First-principles data

Q: What does r2SCAN, for the best-conducting or the mean polarisation give for Nb$_3$C (space group Pmmn) (remark: above a zero of ε1 at 0.63 eV that is too damped to count)?
A: The energy of the lowest plasmon for the best-conducting or the mean polarisation is 20.76 eV.

Q: What does r2SCAN, for the best-conducting or the mean polarisation give for Ni$_3$Cu$_5$ (space group R$\bar{3}$m) (remark: above a zero of ε1 at 4.79 eV that is too damped to count)?
A: The energy of the lowest plasmon for the best-conducting or the mean polarisation is 10.72 eV.